Simulation summary

Er₂Zr₂O₇ (C2/m, no. 12) | MACE-MPA-0 (machine-learned potential) | volume per atom: 16.6 A^3/atom
Cu₉Al₂Ge (P4/mmm, no. 123), In atom occupying a Ge lattice site, 1 in 4 | r2SCAN | unit-cell parameter a: 3.685 Å | cell length c: 10.85 Å | ⟨d⟩ from the doped site to its 12 NNs: 2.659 Å | volume change per atom: 1.043 %
Pt₅Ni₄ (C2/m, no. 12), (100) facet, 8.0 Å film | r2SCAN | density of states N(E) averaged over approximately EF ± 0.2 eV: 0.817 states/eV per atom | spin polarisation near the Fermi level: -45.06 % | largest local spin magnetic moment μ_spin: 1.132 Bohr magnetons
CaAg₄Al₆ (P6̄m2, no. 187) | vdW-DF-C09 | density of states N(E) averaged over approximately EF ± 0.4 eV: 0.301 states/eV per atom
PbGeI₄ (C2/m, no. 12), 2D slab, 1 layer | LDA | average electron effective mass: 0.24 m0
VSn₄S₃Se₇ (P3m1, no. 156) | HSE06+D3(BJ) | density of states N(E) averaged over approximately EF ± 0.4 eV: 0.154 states/eV per atom | spin polarisation near the Fermi level: 39.37 % | largest local spin magnetic moment μ_spin: 1.891 Bohr magnetons
Cu2Al3 (P-3m1), Sc substituting for Al (6-fold site), 1 in 27 | HSE06 (remark: doubtful: it includes the strain energy of another functional's geometry) | substitutional energy: 0.15 eV
Nb₂Sn₃S₆Se₄ (Cm, no. 8) | MACE-MPA-0+D3(BJ) (machine-learned potential) | E_form: -0.64 eV atom⁻¹
Sc2RuBi (P4/mmm), (110) surface, 9.2 Å film | HSE06 (remark: doubtful) | density of states N(E) averaged over approximately EF ± 0.2 eV: 0.495 states/eV per atom
K2ThAu2Te4 (C2/m) | BEEF-vdW | calculated maximum bandgap in the neighbourhood of the Fermi energy: 1.032 eV | calculated E_gap (HOMO-LUMO): 1.032 eV
Ba₂Sn₃S₈ (C2/m, no. 12), As atom occupying a S lattice site (site 2 of 3), 1 in 16 | LDA (remark: doubtful: it includes the strain energy of another functional's geometry) | substitutional energy: 2.25 eV
Ge6SiC (R3m) | HSE06 | calculated electronic band gap: 0.00 eV
La₃RuIn (R3c, no. 161), Mg atom occupying an In lattice site, 1 in 6 | PBEsol | density of states N(E) averaged over approximately EF ± 0.4 eV: 0.887 states/eV per atom
NbGeTe₄ (Cmc2₁, no. 36), 2D slab, 2 layers | HSE06+D3(BJ) | density of states N(E) averaged over approximately EF ± 0.2 eV: 0.290 states/eV per atom
Ca₂RuZn₆ (P3̄m1, no. 164) | PET-OMAD-S (machine-learned potential) | frequency of the lowest Γ-point optical mode (negative values denote imaginary frequencies): 85.80 1/cm
ZrWN₂ (P6̄m2, no. 187), Hf atom occupying a Zr lattice site, 1 in 8 | PET-OMat-S (machine-learned potential) | substitutional energy: -0.16 eV
Sc₃Ga₂N₅, (001) thin film, about 8 Å thick ({110} on the underlying cubic axes) | r2SCAN | E_vac − E_CBM: 2.77 eV
WRhPt (I4mm, no. 107), (110) facet, 5.8 Å film | PBEsol | work function: 5.08 eV
Ru3RhAl4 (Fmmm) | r2SCAN (remark: doubtful) | density of states N(E) averaged over approximately EF ± 0.4 eV: 0.543 states/eV per atom
Ba₄Ag₃Ga (Pmm2, no. 25), neutral vacant Ag site (site 1 of 3), 32-atom cell, from the pure elements | r2SCAN+D4 | formation energy E_f: 0.67 eV
Ti₃TaW₄ (Cmm2, no. 35), (100) facet, 7.9 Å film | r2SCAN+D3(BJ) | density of states N(E) averaged over approximately EF ± 0.2 eV: 1.114 states/eV per atom
Sc2InF7 (Cmmm), neutral F interstitial, 30-atom cell | HISS | calculated E_gap (HOMO-LUMO): 2.553 eV | net magnetic moment of the simulation cell (spin only): 1 Bohr magnetons | largest local spin magnetic moment μ_spin: 0.279 Bohr magnetons
W4Pt4Ag3Au (I4mm) | PET-MAD-S 1.6 (machine-learned potential) | E_form: -0.07 eV atom⁻¹
CsHIF₇ (P1̄, no. 2), (100) facet, 10.2 Å film | GAM | ionization potential: 7.59 eV
LaTa₂Ir₂ (I4/mmm, no. 139), neutral vacant La site, 25-atom cell, from the pure elements | PET-MAD-S 1.6 (machine-learned potential) | formation energy E_f: 4.52 eV
Zr₂RuZn (P4/mmm, no. 123), (110) facet, 9.2 Å film | r2SCAN | mean NN distance: 2.755 Å | film thickness measured between the outermost atomic centers: 7.010 Å | shortest interatomic distance: 2.665 Å
WO2F2 (Cc), sheet, 1 layer | r2SCAN+rVV10 | cleavage energy Ecl: 0.41 J/m²
Mg₃Y₃Hg₃TlIn₂ (Imm2, no. 44) | LDA (remark: doubtful: it includes the strain energy of another functional's geometry) | mixing energy relative to MgYHgTl and MgYHgIn in the F4̄3m structure: -0.098 meV/atom
Mg₅La₂Sc (I4/mmm, no. 139) | r2SCAN | volume per atom: 26.8 A^3/atom
HfZr₇N₈ (P6̄m2, no. 187) | MACE-MPA-0 (machine-learned potential) | elastic constant C44: 113.0 GPa | νH: 0.249
Zr3C2Sn (P63/mmc), Sc substituting for Zr (3-fold site), 1 in 18 | MS-PBEl (remark: doubtful: it includes the strain energy of another functional's geometry) | substitutional energy: 0.19 eV
U₂Co₂Al (P4/mbm, no. 127), (100) facet, 14.0 Å film | GAM (remark: doubtful) | density of states N(E) averaged over approximately EF ± 0.2 eV: 1.972 states/eV per atom | spin polarisation near the Fermi level: 59.02 % | largest local spin magnetic moment μ_spin: 2.874 Bohr magnetons